Computed values

| Formula | Symmetry | System | Theory | Remark | Work function Φ [eV] |
|---|---|---|---|---|---|
| tetragonal CrTaC$_2$ | P4/mmm | (110) surface plane, film 6.5 angstroms in thickness | r2SCAN+SOC | doubtful | 4.11 |
| tetragonal plutonium oxybromide | P4/nmm | (100) surface plane, film 6.1 angstroms in thickness | DFT-PBEsol | doubtful | 3.33 |
| InGeTe3 | P21/m | (010) surface, 4.2 Å film | DFT-r2SCAN | - | 5.40 |
| monoclinic W$_2$GeSi$_3$ | P2$_1$/m | (001) surface plane, film 7.9 angstroms in thickness | DFT-r2SCAN | - | 4.83 |
| tetragonal Mg$_5$Zn | P4/mmm | (110) surface plane, film 11.2 angstroms in thickness | DFT-PBEsol | - | 3.72 |
| tetragonal Pd$_5$Au$_2$Sb | I4/mmm | (100) surface plane, film 10.2 angstroms in thickness | v2-sregTM | - | 4.88 |
| Ca8Mg2Rh | - | (001) film, about 13 Å thick (on the ordered crystal's own axes), with Sr for the outermost Ca | DFT-HSE06 | - | 2.69 |
| MgZrPdZn | F-43m | (110) surface, 4.6 Å film | DFT-PBEsol | - | 3.96 |
| orthorhombic Lu$_2$Pt | Pnma | (010) surface plane, film 6.9 angstroms in thickness | r2SCAN+SOC | - | 3.41 |
| AgAuSn | F-43m | (110) surface, 11.3 Å film | DFT-PBEsol | - | 4.52 |
| tetragonal Ta$_4$NbW | P4/mmm | (110) surface plane, film 6.9 angstroms in thickness | DFT-PBEsol | - | 4.81 |
| tetragonal Ru$_2$AuAl$_3$ | P4/mmm | (110) surface plane, film 6.5 angstroms in thickness | DFT-HSE06 | - | 4.80 |
| Cu4Al3 | R3m | (11-20) surface, 5.4 Å film | BLYP | - | 3.73 |
| tetragonal Ti$_4$NbRu$_5$ | P4/mmm | (110) surface plane, film 6.5 angstroms in thickness | DFT-PBEsol | - | 4.63 |
| WAl | - | (001) film, about 11 Å thick, with Ga for the outermost Al | DFT (LDA) | - | 4.21 |
| triclinic Ba$_2$Sr$_2$Ca$_3$ | P$\bar{1}$ | (010) surface plane, film 17.0 angstroms in thickness | SOGGA | - | 2.64 |